Calculations on SiH(CH$_{3}$)$_{3}$* → Si(CH$_{3}$)$_{3}$* + H* on Mo(110) precovered with 2.9 (CH$_{3}$)$_{3}$CN/nm² (cell cross-section 1.75 nm^2) with harmonic transition-state theory on rev-vdW-DF2 (remark: this method missed its lab check on clean surfaces' barriers; the saddle is mainly another motion than the bond's breaking; may be too fast, as any rise to the separated fragments isn't counted) yield a log10 of the forward rate constant in s⁻¹ (200 °C) of 5.3, a log10 of the forward rate constant in s⁻¹ (300 °C) of 6.2 and a log10 of the forward rate constant in s⁻¹ (400 °C) of 6.8.
Calculations on one adsorbed Al atom at an A-type step (square microfacet) of Al(111) with an alternating Al–Ag step edge with r2SCAN+rVV10 (remark: this method missed its lab check on metal adatoms; the adatom is metastable, as it's lower once it enters or rearranges the surface; the added element's arrangement is assumed) yield an adsorption energy at the step's foot, from the free atom (negative if bound) of -3.588 eV.
Calculations on a Ga atom (bonded to 4 O; 1.55 Å from the defect) at an O vacancy (charge 0; the missing O was bonded to 2 In and 1 Ga; nearest metals Ga at 1.5 Å, In at 1.7 Å, In at 2.2 Å, Ga at 3.3 Å and Ga at 3.5 Å) in amorphous phase of In-Ga-Zn-O with 1:1:2 cation stoichiometry with LAK on r2SCAN geometries (remark: such values missed their lab check; a learned potential made the glass) yield a quadrupole coupling C_Q of ⁷¹Ga of 6.5 MHz.
With r2SCAN ΔSCF on HSE06 geometries, we obtain for a Si atom (bonded to 4 O at 1.60 to 1.65 Å; 3.4 Å from the defect's centre; 2.3 Å into the amorphous SiO2 from the interface) at interstitial H (charge +1; 2.0 Å into the amorphous SiO2 from the interface) in a stack of amorphous Hf0.5Zr0.5O2 on amorphous SiO2 (remark: atoms' shifts narrowly missed their lab check; one small model of the interface; the frozen core made Si's shifts 12% too large in test molecules; not converged with the cell's size) a core-level Si 2p binding-energy shift (relative to the mean line inside the amorphous SiO2 without the defect) of 0.14 eV.
With harmonic transition-state theory on r2SCAN+rVV10//rev-vdW-DF2, we obtain for the reaction HI* → H* + I* on Ru(0001) precovered with 1.3 cod per nm² (1.59 nm² cell, cod: 1,5-cyclooctadiene) (remark: the same calculation in rev-vdW-DF2 missed its lab check on clean surfaces' barriers; the saddle is mainly another motion than the bond's breaking) a log10 of the forward rate constant in s⁻¹ (200 °C) of 10.9, a log10 of the forward rate constant in s⁻¹ (300 °C) of 11.3, a log10 of the forward rate constant in s⁻¹ (400 °C) of 11.6 and a log10 of the backward rate constant in s⁻¹ (300 °C, per site at unit coverages) of -10.6.
Calculations on gaseous As(NH2)2 (name: diamidoarsenic) with binary-encounter-Bethe (BEB) theory on G0W0 levels//ωB97X-D3(BJ) (remark: not checked against measurements) yield a total electron-impact ionization cross section at 50 eV of 9.71 Å², a total electron-impact ionization cross section at 70 eV of 10.0 Å², a total electron-impact ionization cross section at 100 eV of 9.57 Å², a total electron-impact ionization cross section at 200 eV of 7.42 Å², a total electron-impact ionization cross section at 500 eV of 4.27 Å² and a total electron-impact ionization cross section at 1000 eV of 2.57 Å².
With r2SCAN+rVV10 on r2SCAN geometries, we obtain for one impact of a neutral 25 eV Ar atom on aminated monoclinic HfO2(001), with 3.8 bridging NH2 and 3.8 bridging OH per nm², after adding 3.8 HF per nm² (normal incidence, b(F) = 0.12 Å and b(Hf) = 1.94 Å, with F 0.3 Å above and Hf 0.8 Å below the top, T$_{s}$ = 0 K, taken at maximum projectile force) (remark: not checked against measurements; one trajectory, not a mean) a potential energy (relative to the slab at rest and the projectile far away) of 9.02 eV.
Calculations on an O atom (bonded to 3 Ga at 1.82 to 1.94 Å) in amorphous Ga2O3 (defect-free, quenched sample 7) with HSE06 on r2SCAN geometries (remark: such values missed their lab check; a learned potential made the glass) yield a quadrupole coupling C_Q of ¹⁷O of 5.53 MHz.
Calculations on the band of the O-H stretch of weakly hydrogen-bonded OH bonded to two Zn (one mode per cell) at the reacting site before the step O-HfCl3* + H2O → O-HfCl2(OH)* + HCl (earlier: HfCl4 binds at O-H and loses Cl as HCl) on amorphous InGaZnO4 with 6.9 OH per nm² (1.2 nm² cell) with rev-vdW-DF2 (remark: not checked against measurements; one small patch, and a learned potential made the glass; other bonds also changed, which the equation doesn't show) yield an infrared intensity (per cell, field normal to the surface) of 21 km/mol.
With BEEF-vdW on rescaled rev-vdW-DF2 geometries, we obtain for a single Rh_Ni substitutional defect in the first atomic layer of ferromagnetic Ni(100) (remark: the same calculation in rev-vdW-DF2 missed its lab check on pure metals) a substitution energy (Rh taken from solid Rh, Ni returned to ferromagnetic solid Ni) of 0.03 eV and a segregation energy (from the like site 5.2 Å deep, negative if this site is favored) of -0.08 eV.
With PBEsol on r2SCAN geometries, we obtain for a Ta-for-Ni substitution ($\mathrm{Ta_{Ni}}$) in trinickel silicide (#221) (remark: not checked against measurements) a solution energy (against bulk Ta and bulk Ni) of 1.11 eV.
With PBE0-D3(BJ)//ωB97X-D3(BJ), we obtain for the gas-phase protolysis W(CH3)4(NH2)2 + NH3 → W(CH3)3(NH2)3 + CH4 (remark: the same calculation in ωB97M-V missed its lab check on transition metals' reaction enthalpies) a reaction enthalpy at 298 K of -97.6 kJ/mol.
Calculations on a single Ni adatom on the Ir(110) surface with PBEsol (remark: the same calculation in r2SCAN+rVV10 missed its lab check on barriers) yield a hopping diffusion barrier in the easiest direction of 0.753 eV, a hopping diffusion barrier in the second easiest direction of 1.420 eV and a barrier for exchange with a surface atom of 1.378 eV.
With r²SCAN, we obtain for a B-for-Ga substitution adjacent to a Ga vacancy ($\mathrm{B_{Ga}}$–$\mathrm{V_{Ga}}$) in gallium(III) nitride (charge -1, C1 symmetry, local vibrational mode: the 3rd highest of 6 found about its light atoms, in a phonon gap) (remark: its lab check passed, but had no case like this) a harmonic wavenumber of 484 cm-1 and a harmonic wavenumber (¹⁰B in place of ¹¹B at the defect's B) of 487 cm-1.
Calculations on the reaction N-H* + Si(OMe)4 → N-Si(OMe)3* + MeOH (first ligand exchange) on (0001) face of β-Si$_{3}$N$_{4}$ bearing 6.0 NH$_{2}$ and 6.0 NH per 100 Å² (slab area 1.50 nm² per cell) with RPBE//r2SCAN+rVV10 (remark: r2SCAN+rVV10 missed its lab check on barriers; a higher saddle may lie on the way) yield an activation barrier (from the adsorbed state) of 1.65 eV, a transition-state energy (relative to the separated reactants) of 1.90 eV, a reverse barrier (from the adsorbed products) of 0.77 eV and an overall barrier (largest rise from any state to a later one, desorption included) of 1.90 eV.
Calculations on aqueous [Cr(C2H4NO2)(OH)(H2O)3]⁺ (octahedral, quartet, ligand bound by 1 amine N and 1 carboxyl O; ligand, in any protonation state: glycinate) with B3LYP-D4/C-PCM with no outer waters yield a O-H bond length of the most positive H of 0.972 Å, a zero-point energy of 419.0 kJ/mol and a coordination number of Cr of 6.
With rev-vdW-DF2//r2SCAN+rVV10, we obtain for a neutral In atom on Si's site in bare Si(001)(2×1) in a four-dimer periodic model (periodic surface cell, 1.18 nm²) (remark: r2SCAN+rVV10 missed its lab check; may include the trapping of the dopant's carrier) a segregation energy from the ninth atomic layer to the top atomic layer (negative if favourable) of -1.43 eV, a segregation energy from the ninth atomic layer to the second atomic layer (negative if favourable) of -0.77 eV, a segregation energy from the ninth atomic layer to the third atomic layer (between the dimer rows) (negative if favourable) of -0.51 eV, a segregation energy from the ninth atomic layer to the third atomic layer (under a dimer row) (negative if favourable) of -0.71 eV, a segregation energy from the ninth atomic layer to the fourth atomic layer (between the dimer rows) (negative if favourable) of -0.30 eV and a segregation energy from the ninth atomic layer to the fourth atomic layer (under a dimer row) (negative if favourable) of -0.05 eV.
With HSE06, we obtain for In on Si's site near the interface of amorphous SiO2 on amorphous InGaZnO4 (5.5 Å into the amorphous SiO2 from interface 1, at a site bonded to 4 O) (remark: one site in one model; shallow levels aren't counted) a stable charge with the Fermi level at the VBM of amorphous InGaZnO4 of 1 e and a stable charge with the Fermi level at the CBM of amorphous InGaZnO4 of -1 e.
Calculations on a Si-for-Ge substitution adjacent to an O vacancy ($\mathrm{Si_{Ge}}$–$\mathrm{V_{O}}$) in rutile germanium oxide (#136) (charge +1, spin 1/2, about C2v symmetry, nucleus: Si with 5 O at 1.67 to 1.76 Å, part of the defect, 3.76 Å from the atom with the most spin) with DD-PBE0 on HSE06 geometries (remark: this charge is never the stable one; the isotropic part lacks core polarization) yield an isotropic ²⁹Si hyperfine coupling a of -3.25 MHz and an axial ²⁹Si hyperfine coupling b (A∥ = a + 2b) of -1.02 MHz.
With r²SCAN, we obtain for an O atom (bonded to 2 In and 2 Ga at 1.91 to 2.38 Å) in amorphous phase of In-Ga-Zn-O with 2:1:2 cation stoichiometry (non-defective cell, melt-quench realization 7) (remark: such values missed their lab check; a learned potential made the glass) a quadrupole coupling C_Q of ¹⁷O of 3.19 MHz and a field-gradient asymmetry η of 0.39.
With TASK on r2SCAN geometries, we obtain for heavily tin-doped InAlP$_{2}$ (P-4m2) with 12.5% aluminum-site substitution (1.4×10²¹ cm⁻³) (ordered alloy phase, periodic dopants in the neutral charge state, undoped r2SCAN lattice vectors, spin-orbit effects omitted) (remark: not checked against measurements; its carriers are neither clearly free nor bound) a shift of the valence band edge on doping (aligned at the host's cores) of -0.040 eV, a spectral weight kept by the valence band edge of 97 %, a share of the valence band edge on Sn of 1.1 %, a spin splitting of the valence band edge (minority minus majority) of 0.044 eV, a shift of the conduction band edge on doping (aligned at the host's cores) of -0.071 eV and a spectral weight kept by the conduction band edge of 98 %.
With r²SCAN, we obtain for a Rh-for-Ta substitution ($\mathrm{Rh_{Ta}}$) in tantalum(V) nitride (#63) (8f site, 6-fold N coordination, ⟨d⟩ = 2.09 Å) (remark: this charge state isn't settled) a Bader charge of the Rh atom (defect charge +6) of 1.27 e, a Bader charge of the Rh atom (defect charge +5) of 1.22 e, a Bader charge of the Rh atom (defect charge +4) of 1.15 e, a Bader charge of the Rh atom (defect charge +3) of 1.03 e, a Bader charge of the Rh atom (defect charge +2) of 0.90 e and a Bader charge of the Rh atom (defect charge -1) of 1.27 e.
Calculations on an O atom (bonded to 3 Ga; 3.50 Å from the defect) at an O vacancy (charge +2; the missing O was bonded to 3 Ga; nearest metals Ga at 1.9 Å, Ga at 2.2 Å, Ga at 2.8 Å, Ga at 3.0 Å and Ga at 3.3 Å) in amorphous In-Ga-O with In:Ga = 1:5 with r²SCAN (remark: such values missed their lab check; a learned potential made the glass; includes a lasting rearrangement of the glass) yield a quadrupole coupling C_Q of ¹⁷O of 5.97 MHz and a field-gradient asymmetry η of 0.66.
Calculations on a Ca-for-Y substitution adjacent to a F-for-O substitution ($\mathrm{Ca_{Y}}$–$\mathrm{F_{O}}$) in cubic yttrium(III) oxide (#206) (charge +1, spin 1/2, on the Y site with 6 O at a mean 2.28 Å, about C1 symmetry, nucleus: O with 4 Y at 2.26 to 2.34 Å, 2.86 Å from the atom with the most spin) with r2SCAN on HSE06 geometries yield a quadrupole coupling eQVzz/h of ¹⁷O of -1.62 MHz and a net spin on the atom (in its Voronoi cell) of 0.077 electrons.